Computed values

Formula & Symmetry & Functional & net magnetic moment μ [μ_B/atom] \\
\hline
Mn2Au & I4/mmm, tetragonal & OFR2 & 0.00 \\